HSE06 predicts that charge-compensated Pb-doped tetragonal Hf0.5Zr0.5O2 (P42/nmc) with Pb on 3.12% of cation sites and vacancies on 1.56% of O sites (zero stress, one Zr16Hf15PbO63 special quasirandom structure (SQS)) (remark: not checked against measurements; the tetragonal cell is distorted, and is tetragonal only on average) has a calculated VBM–CBM gap (counting any defect levels) of 4.59 eV.
PBEsol gives polar orthorhombic (Pca21) ZrO2 with uncompensated vacancies on 1.56% of the O sites ((001) film at 0% biaxial strain, Zr32O63 cell) (remark: not checked against measurements) a calculated VBM–CBM gap (counting any defect levels) of 1.35 eV.
HSE06 on r2SCAN+rVV10 geometries gives rock-salt Al0.67Sc0.33N with 18.8% Si substitution and 6.25% compensating cation vacancies (both per cation site) (zero stress, one Al20Sc16Si9N48 special quasirandom structure (SQS)) (remark: this method missed its lab check) a calculated VBM–CBM gap (counting any defect levels) of 2.70 eV.
r2SCAN+rVV10 gives wurtzite AlN with Ca on 4.17% of the cation sites and Ta on 2.08% of the cation sites (stress-free, one quasi-random Al45Ca2TaN48 cell) (remark: the same calculation in HSE06 missed its lab check) a calculated VBM–CBM gap (counting any defect levels) of 3.08 eV.
HSE06 on r2SCAN+rVV10 geometries gives AlN in the sodium chloride structure with Zn occupying 12.5% of the cation positions and 4.17% of the N positions left vacant to balance the charge (zero stress, one Al42Zn6N46 special quasirandom structure (SQS)) (remark: this method missed its lab check) a calculated VBM–CBM gap (counting any defect levels) of 1.58 eV.
HSE06 on r2SCAN+rVV10 geometries predicts that the (011) boundary between two Pca21 HfO2 domains whose polarizations differ by 90° and meet head to tail (a twin that exchanges b and c, by the operation (a,c,-b)) (remark: not checked against measurements) has a calculated VBM–CBM gap (of a single domain, on the supercell's k-mesh) of 6.10 eV, a calculated VBM–CBM gap (with the walls, on the supercell's k-mesh) of 5.62 eV, a ΔE_VBM relative to a single domain of 0.08 eV, a conduction band minimum relative to that of a single domain of -0.40 eV and a size of the potential step across the wall of 0.41 eV.
DD-PBE0 on r2SCAN+rVV10 geometries predicts that TiO2 (anatase, 8 f.u.) with La on 2 of the Ti sites and Cl on 2 of the O sites (energetically most favorable arrangement found, stress-free cell (P-1)) (remark: not checked against measurements; the anatase cell is probably only metastable; the anatase cell is partly reconstructed) has a calculated VBM–CBM gap of 4.64 eV.
r2SCAN+rVV10 gives GaN (wurtzite), In content 8.33% of cation sites (zero stress, one Ga44In4N48 special quasirandom structure (SQS)) (remark: the same calculation in HSE06 missed its lab check) a calculated VBM–CBM gap (counting any defect levels) of 2.05 eV.
DD-PBE0 on r2SCAN+rVV10 geometries gives the layered Ruddlesden-Popper perovskite Sr2ZrO4 (coherently strained (001) film, biaxial ε∥ = 0%, P42/ncm symmetry) (remark: not checked against measurements) a calculated VBM–CBM gap of 5.59 eV.
r2SCAN+rVV10 gives perovskite CaTiO3 with 7 Zr for Ti in 8 formula units (one quasi-random cell, stress-free, space group P-1) (remark: not checked against measurements) a calculated VBM–CBM gap of 3.72 eV.
HSE06 on r2SCAN+rVV10 geometries predicts that layered hexagonal (flat-constrained) Ga0.75Sc0.25N anion-doped with O on 12.5% of anion sites and charge-compensated by vacancies on 4.17% of cation sites (zero stress, one Ga34Sc12N42O6 special quasirandom structure (SQS)) (remark: this method missed its lab check) has a calculated VBM–CBM gap (counting any defect levels) of 2.91 eV.
PBEsol gives tetragonal (P42/nmc) ZrO2 with Sn on 3.12% of the cation sites and uncompensated vacancies on 1.56% of the O sites (stress-free, one quasi-random Zr31SnO63 cell) (remark: not checked against measurements) a calculated VBM–CBM gap (counting any defect levels) of 2.74 eV.